Calculated properties

the CHBrI + F⁺ + 2e⁻ channel in the electron ionization of gas-phase CHFBrI was studied in ωB97M-V//ωB97X-D3(BJ), where its reaction threshold energy from thermochemistry at 0 K equals 21.99 eV.
gaseous RuO2(OH)2 (name: dihydroxodioxoruthenium) was studied in ωB97M-V//ωB97X-D3(BJ) (remark: not checked against measurements; unsure, as CCSD(T) disagrees), where its EA_vert equals 2.20 eV and its vertical electron detachment energy of the anion equals 3.00 eV.
Within ωB97X-D3(BJ), the product complex of the gas-phase reaction Si(OCH3)3(CH2CH2CH3) + HOSiH2OSiH2OH → Si(OCH3)2(CH2CH2CH3)(OSiH2OSiH2OH) + CH3OH (singlet; path: proton relay through the neighboring OH; second reactant: a molecular model of a pair of neighbouring silanols; surface modeled: silica) is found to have a molar entropy at 298 K and 1 bar referenced to the isolated reactants of -197.5 J/(mol K) and a net Hirshfeld charge on the first reactant moiety of 0.17 e.
the P21/c monoclinic phase of ZrO2 with Al dopants at 6.25% of cation sites and charge-neutralizing O vacancies at 1.56% of sites (stress-free, one quasi-random Zr30Al2O63 cell) was studied in r²SCAN+rVV10 (remark: not checked against measurements), where its polycrystalline bulk modulus in the Hill approximation equals 190 GPa and its G_VRH equals 85 GPa.
The reaction O-[C3H9Si]* + TaCl5 → O-TaCl4* + [C3H9Si]Cl at a full inhibitor layer of (dimethylamino)trimethylsilane (bound by SiMe3(NMe2) + H* → SiC3H9* + C2H7N; 0.7 per nm²) on methylated amorphous SiO2 (a model of SiOCH), with 2.8 Si-CH3 and 1.4 OH per nm² (1.45 nm² cell, gas at 10 Pa) was studied in transition-state theory on rev-vdW-DF2//r²SCAN+rVV10 (remark: not checked against measurements; one patch of a glass that a learned potential made; the slab may have a lower form; with estimated vibrations), where its log10(net TOF / s⁻¹) at 250 °C, without competing reactions equals -13.1, its log10(net TOF / s⁻¹) at 400 °C, without competing reactions equals -10.4 and its log10(net TOF / s⁻¹) at 550 °C, without competing reactions equals -8.6.
the reaction Sc(cyclo[C(CH2)CHCHCHCH])(MeCp)2* → Sc(MeCp)2* + cyclo[C(CH2)CHCHCHCH]* on Al/Sc-terminated Al3Sc(111) was studied in RPBE//rev-vdW-DF2 (remark: a bond is so stretched that an adsorbate may be little more than its pieces; the path may rise further; the path may not begin at the reactant's pose; only an estimate, as no saddle converged; the top lies below the separated reactants or products), where its activation barrier relative to the adsorbed reactant equals -0.20 eV.
Within RPBE at r²SCAN's lattice, an yttrium atom occupying a hafnium lattice site neighboring a nitrogen atom occupying an oxygen lattice site (YHf–NO) in monoclinic hafnium oxide [P21/c, #14] (charge +4, at a 3-fold site of O, C1 symmetry, local vibrational mode: the highest of 3, mainly a stretch of O-N) (remark: its lab check passed, but had no case like this) is found to have a harmonic frequency of 1296 cm-1.
A Ga atom (bonded to 5 O; 2.85 Å from the defect) at an O vacancy holding one H (charge -1; as H on metal; the missing O was bonded to 3 Ga and 1 Zn; nearest metals Ga at 2.0 Å, Ga at 2.2 Å, Ga at 2.4 Å, Zn at 2.4 Å and Ga at 3.0 Å) in amorphous indium gallium zinc oxide with an atomic ratio of In:Ga:Zn = 1:3:2 was studied in HSE06 on r²SCAN geometries (remark: such values missed their lab check; a learned potential made the glass; it may ionize in a larger cell; metals trap two of the electrons, and in HSE06 such forms are almost never as stable as charge +1; includes a lasting rearrangement of the glass; the sign means little, as η is near 1), where its C_Q(⁷¹Ga) equals 15.7 MHz.
Within ωB97M-V//ωB97X-D3(BJ), the gas-phase dissociation InMe(OAc)⁺ → InMe + OAc⁺ (rearranged) (remark: not checked against measurements) is found to have a dissociation energy D_0 of 4.10 eV.
A Ga atom (bonded to 4 O at 1.82 to 1.87 Å) (the 3rd highest in coupling of 3 such) in amorphous In-Ga-Zn oxide (In:Ga:Zn = 1:1:4) (defect-free, quenched sample 2) was studied in HSE06 on r²SCAN geometries (remark: such values missed their lab check; a learned potential made the glass), where its C_Q(⁷¹Ga) equals 10.2 MHz.
A Zn atom (bonded to 4 O; 2.43 Å from the defect) at an O vacancy holding two H (charge +2; as one H on metal and a hydroxyl; the missing O was bonded to 3 In and 1 Zn; nearest metals Zn at 2.1 Å, In at 2.1 Å, In at 2.2 Å, In at 2.7 Å and Zn at 2.8 Å) in a-In-Zn-O (cation ratio In:Zn = 1:3) was studied in r²SCAN (remark: not checked against measurements; a learned potential made the glass; without the cell's charged background, about 0.2 eV higher per unit of positive charge; with the core hole its sign may differ), where its initial-state contribution to the Zn 1s binding energy shift from the average over Zn atoms in the defect-free film equals 0.51 eV and its initial-state chemical shift of the Zn 1s XPS binding energy from the same atom's defect-free value equals 0.26 eV.
the gas-phase reaction Ge(iPr)Cl3 → GeCl3 + iPr was studied in ωB97M(2)//PBE0-D3(BJ), where its bond strength as the dissociation enthalpy at T = 298 K equals 322.2 kJ/mol.
defect complex of an oxygen vacancy and an added nitrogen atom near the a-SiO2/a-InGaZnO4 heterointerface (2.2 Å into the amorphous InGaZnO4 from interface 1) was studied in HSE06 (remark: one site in one model; shallow levels aren't counted; a nearby site is lower; a lower state of another sort isn't counted; includes a wider rearrangement of the stack), where its stable charge state at the VBM of amorphous InGaZnO4 equals 4 e and its most stable charge state when EF lies at the CBM of a-InGaZnO4 equals -1 e.
Within LAK on r²SCAN geometries, an O atom (bonded to 3 In at 2.08 to 2.12 Å) in amorphous In2O3 (a-In2O3) (defect-free, quenched sample 4) (remark: such values missed their lab check; a learned potential made the glass) is found to have a ¹⁷O NMR quadrupolar coupling parameter C_Q of 2.38 MHz.
Within ωB97M-V/SMD//B3LYP-D4 with no outer waters, the aqueous conversion of [AsO2(HO2)2(OH)]²⁻ (trigonal bipyramidal, singlet, ligand bound by 2 O, protonated at O ×2) to [AsO2(HO2)(O2)]²⁻ (tetrahedral, singlet, ligand bound by 2 O, protonated at O) (balanced by liquid water; ligand, in any protonation state: peroxide) (remark: not checked against measurements) is found to have a standard Gibbs energy change (ΔG°, 25 °C) of 3.0 kJ/mol.
Si-Si oxidation in SiH2(OH)-Si(SiH3)(GeH3)2 (SiGe model cluster) by H2O2(aq) (3 further explicit waters, etchant at 1 mol/L, multistep oxidation) was studied in ωB97M-V/SMD//B3LYP-D4 (remark: this method missed its lab check; in ωB97M-V/SMD it lies below a neighboring minimum, so is no barrier from that side), where its free energy of TS1 with respect to the isolated reactants at 25 °C (Si–O formation with 2 H transfers) equals 76.0 kJ/mol and its ΔG(separated reactants → TS2) at 25 °C with 2 H transfers in TS2 equals 74.0 kJ/mol.
SiCHCH2 adsorbed on Al-terminated θ-CuAl2(001) was studied in RPBE//rev-vdW-DF2 (remark: the same calculation in rev-vdW-DF2 missed its lab check), where its E_form (ref. CH4(g), SiH4(g), H2(g)) equals 2.46 eV.
An O atom (bonded to 2 In and 2 Zn; 2.68 Å from the defect) at an O vacancy (charge 0; the missing O was bonded to 3 In and 1 Ga; nearest metals In at 2.0 Å, Ga at 2.0 Å, In at 2.2 Å, In at 2.5 Å and Zn at 3.5 Å) in InGaZnO4 (amorphous, low density, 4.75 g/cm³) was studied in r²SCAN (remark: not checked against measurements; a learned potential made the glass; with the core hole its sign may differ), where its initial-state contribution to the O 1s binding energy shift from the average over O atoms in the defect-free film equals 0.31 eV and its initial-state chemical shift of the O 1s XPS binding energy from the same atom's defect-free value equals 0.06 eV.
Within DD-r²SCAN, a gallium-site vacancy neighboring a boron atom occupying a gallium lattice site (VGa–BGa) in gallium nitride (net spin 1 μB at charge +2 and 0 μB at charge +1, in a metastable form at charge +1) (remark: the same atoms are lower as another defect; the spin is unsure; may be a broken-symmetry spin state; such barriers missed their lab check, and real ones can be far lower) is found to have a Marcus electron-capture barrier, q = +2 of 1.73 eV, a classical barrier to hole trapping by the defect in charge state +1, from configuration-coordinate curves of 0.01 eV and a Marcus activation energy for hole capture by the defect in charge state +1 of 0.01 eV.
Within vdW-DF2, NbCl5 adsorbed on the clean Rh(111) surface (coverage 1.01 per nm², intact) (remark: the same calculation in r2SCAN+rVV10 missed its lab check; at best metastable, as a reacted form is lower in r2SCAN+rVV10) is found to have an electronic adsorption energy ΔE_ads, exothermic negative of -1.99 eV.
Within r²SCAN+rVV10, the reaction SiMe3(NMe2) → C5H14NSi* + H* (by C-H scission, on the surface's metal atoms; SiMe3(NMe2) = (dimethylamino)trimethylsilane) on bare tetragonal W2N(001), of the β-Mo2N type (1.46 nm² cell) (remark: not checked against measurements; the slab has a lower form) is found to have an E(adsorbed products) − E(separated reactants), with the surface annealed of -3.00 eV.
Within HSE06, Ti on Ta's site in ferroelectric LiTaO3 [R3c] (with the pure elements as reservoirs) (remark: a hybrid suits this metal reservoir poorly; not checked against measurements) is found to have a ΔHf (EF = E_VBM + Eg/2) of 0.79 eV, an equilibrium charge state for a mid-gap Fermi level of -1 e, a formation energy at the VBM for charge state -1 of 3.54 eV and a formation energy at the VBM for charge state -2 of 8.25 eV.
Within r²SCAN-D4//ωB97X-D3(BJ), gaseous SiI2 (name: diiodosilylene) (remark: this method's mean absolute error is over its lab check's limit) is found to have an ionization energy without geometry relaxation of 8.69 eV.
ZrO2 in the tetragonal P42/nmc phase with 6.25% germanium substitution on the cation sublattice (clamped to the polar phase's (001) plane at -2% biaxial strain, in its own lowest orientation, one quasi-random Zr30Ge2O64 cell) was studied in HSE06 on r²SCAN+rVV10 geometries (remark: not checked against measurements), where its highest occupied level relative to that of the polar Pca2_1 film, aligned at the anions equals -0.14 eV and its conduction-band offset relative to the polar Pca21 film (anion-aligned) equals 0.32 eV.